Formula  Space group  Functional  Density of states N(E) averaged over approximately E$_F$ ± 0.2 eV [states/eV per atom]
BaWSe3  Pm-3m  r2SCAN-L  0.567